DFT results

PBE0-D3(BJ)//ωB97X-D3(BJ) predicts that gas-phase HfF3(OH) fragmentation yielding HfF3 and OH (remark: not checked against measurements) has a D_0 of 5.61 eV.
r2SCAN-D4//ωB97X-D3(BJ) predicts that the gas-phase dissociation BH(NH2)2 → B(NH2)2 + H (remark: not checked against measurements) has a D_0 of 4.32 eV.
B2GP-PLYP-D3(BJ)//ωB97X-D3(BJ) predicts that the splitting of a free MoF2(NH2) molecule into neutral MoF(NH2) and F fragments (remark: not checked against measurements) has a D_0 of 5.50 eV.
CCSD(T)//ωB97X-D3(BJ) predicts that the gas-phase dissociation GeCl2(NCMe) → GeCl(NCMe) + Cl (NCMe: acetonitrile) (remark: not checked against measurements) has a D_0 of 4.01 eV.
B2GP-PLYP-D3(BJ)//ωB97X-D3(BJ) gives the gas-phase dissociation ZnHMe → ZnMe + H (remark: not checked against measurements) a D_0 of 3.28 eV.
CCSD(T)//ωB97X-D3(BJ) predicts that gas-phase AlF(NH2) fragmentation yielding AlF and NH2 (remark: not checked against measurements) has a D_0 of 2.33 eV.
B2GP-PLYP-D3(BJ)//ωB97X-D3(BJ) predicts that the gas-phase dissociation CF2=CFCH=CH2 → CF2CFCHCH + H (parent molecule: 1,1,2-trifluoro-1,3-butadiene) (remark: not checked against measurements) has a D_0 of 4.81 eV.
ωB97M-V//ωB97X-D3(BJ) gives the gas-phase dissociation SiH2=NH → SiH2 + NH (parent molecule: silanimine) (remark: not checked against measurements) a D_0 of 4.57 eV.
PBE0-D3(BJ)//ωB97X-D3(BJ) gives the splitting of a free B(CF3)Cl2 molecule into neutral B(CF3)Cl and Cl fragments (remark: not checked against measurements) a D_0 of 5.17 eV.
r2SCAN-D4//ωB97X-D3(BJ) gives the gas-phase reaction (InI3)2 → 2 InI3 (remark: not checked against measurements) a D_0 of 0.92 eV.
B2GP-PLYP-D3(BJ)//ωB97X-D3(BJ) gives the gas-phase dissociation GaMe3(NH3) → GaMe2(NH3) + CH3 (remark: not checked against measurements) a D_0 of 3.31 eV.
B2GP-PLYP-D3(BJ)//ωB97X-D3(BJ) predicts that the gas-phase dissociation ZnEt(nPr) → ZnEt + nPr (remark: not checked against measurements) has a D_0 of 2.79 eV.